Simulation summary

Formula  Space group  System  Functional  Remark  Result  experiment
NbWSi4  F222  -  PET-MAD-S 1.6 (machine-learned potential)  without LO-TO splitting  highest-frequency Γ mode without LO–TO splitting 431 1/cm  -
rhombohedral lithium gold chloride LiAuCl2  R-3m  at a pressure of 9 GPa  revPBE+D3  -  computed energy gap 1.1 eV  -
CaBe2Ge2-type LaNi2As2  -  (001) plane strained biaxially by -3.6%  PET-OMat-S (machine-learned potential)  -  strain energy per atom 22.29 meV atom⁻¹; average in-plane stress (σxx + σyy)/2 (tensile > 0) -5.916 GPa  -
trigonal ordered SnS0.5Se1.5  P3m1  -  HSE06  -  computed energy gap 1.2 eV  -
rhombohedral Si2CGe  R3m  -  LDA  -  atomic volume 14 A^3/atom  -
tetragonal tantalum vanadium selenide TaVSe5  I4mm  at a pressure of 1.5 GPa  GGA-PBEsol  -  density of states N(E) averaged over approximately EF ± 0.2 eV 0.675 states/eV per atom; maximum atom-resolved spin moment 0.000 Bohr magnetons  -
orthorhombic titanium niobium nitride Ti2NbN3  Immm  -  rev-vdW-DF2  -  atomic volume 10 A^3/atom  -
NiAgCu2  R3m  -  SevenNet-l3i5 (machine-learned potential)  -  elastic stiffness c44 28.79 GPa; VRH Poisson's ratio 0.380; isotropic aggregate VP 4.530 km/s; polycrystalline transverse sound velocity 1.995 km/s; Debye temperature (elastic) 282.2 K  -
ordered GaSe0.5S0.5  -  nanosheet, uniaxially strained by +2% along a shortest lattice vector  GGA-PBE  -  electron band mass 0.19 m₀  -
monoclinic molybdenum platinum sulfide MoPtS4  P2/m  -  LDA  doubtful: it includes the strain energy of another functional's geometry  formation enthalpy -0.5 eV atom⁻¹  -
cubic intermetallic TaAl12  Im-3  -  r2SCAN+rVV10  -  density of states N(E) averaged over approximately EF ± 0.4 eV 0.441 states/eV per atom  -
trigonal TiSnS3Te  P3m1  biaxially strained by +1% in the (0001) plane, cell otherwise fixed  LDA  doubtful  density of states N(E) averaged over approximately EF ± 0.2 eV 0.187 states/eV per atom  -
monoclinic yttrium scandium aluminum nitride Y2ScAlN4  P2/m  -  GGA-PBEsol  -  formation enthalpy -1.6 eV atom⁻¹  -
orthorhombic intermetallic Pd3Sn  Pmmn  lattice parameters set to Ag3Sn values  GGA-PBE  -  density of states N(E) averaged over approximately EF ± 0.2 eV 0.438 states/eV per atom  -
orthorhombic potassium niobium tungsten oxide KNbWO6  Imma  -  HSE06@PBE  -  computed Eg (direct) 4.671 eV  -
CsPbFBr2  P4/mmm  -  GGA-PBE  -  electron band mass 0.26 m₀  -
wurtzite SiC  -  initialized in the wurtzite phase  r²SCAN  -  computed Eg (direct) 4.487 eV  SiC (3C, F-43m): smallest direct gap 6.0 eV (298 K)
orthorhombic NbW3C2N2  Pmm2  -  PET-OMat-S (machine-learned potential)  without LO-TO splitting  highest-frequency Γ mode without LO–TO splitting 715 1/cm  -
tetragonal silver palladium lead oxide Ag2PdPbO4  I-4m2  at a pressure of 3 GPa  GGA-PBEsol  -  density of states N(E) averaged over approximately EF ± 0.2 eV 0.433 states/eV per atom  -
orthorhombic hafnium vanadium tungsten silicide HfVW2Si4  Pmm2  lattice parameters set to HfTiW2Si4 values  GGA-PBEsol  -  computed energy gap 0.0 eV  -
trigonal ordered In0.5Al0.5N  P3m1  -  GGA-PBEsol  -  formation enthalpy -0.6 eV atom⁻¹  -
tetragonal tantalum titanium carbide TaTiC2  P4/mmm  at a pressure of 15 GPa  LDA+SOC  -  density of states N(E) averaged over approximately EF ± 0.2 eV 0.291 states/eV per atom; mean Fermi velocity ⟨vF⟩ 6.939 10⁵ m/s  -
trigonal MoSi3C4  P3m1  +4.5% [11-20]/[1-100] shear strain  r²SCAN  -  density of states N(E) averaged over approximately EF ± 0.2 eV 0.254 states/eV per atom; strain energy per atom 9.236 meV atom⁻¹; shear stress 6.274 GPa  -
tetragonal lanthanum yttrium aluminum oxide LaYAl2O6  I-42m  (100) plane strained biaxially by +3%  r2SCAN+D3(BJ)  -  electron band mass 0.65 m₀  -